Compound	Case	Theory	Remark	Zn 1s binding energy shift in the initial-state approximation, relative to the Zn mean in the pristine film [eV]	Zn 1s binding energy shift without final-state effects, relative to the same atom in the absence of the defect [eV]
amorphous InGaZnO4 (cooled at 270 K/ps)	Zn atom (bonded to 4 O; 3.17 Å from the defect) at interstitial H (charge +1; as a hydroxyl; nearest metals In at 2.6 Å, In at 2.7 Å, In at 2.8 Å, Ga at 2.8 Å and Zn at 2.9 Å)	r2SCAN	not checked against measurements; a learned potential made the glass; includes a lasting rearrangement of the glass; without the cell's charged background, about 0.2 eV higher per unit of positive charge; with the core hole its sign may differ	0.52	0.23